| formula | case | method | remark | defect charge state q at the Fermi level of the electrode [e] | number of electrons the electrode gains from the defect, from Bader analysis | Bader charge of the Y atom [e] |
|---|---|---|---|---|---|---|
| Y on Al's site in a stack of amorphous Al2O3 between Mo(110) electrodes with 6.2 more O per nm² | 8.5 Å from the electrode's outer plane at interface 2, in the amorphous Al2O3, at a site bonded to 4 O, 8.9×10¹³ per cm² | LAK | one site in one model; the defect moves or rebonds away from this site | 0.00 | 0.06 | 2.23 |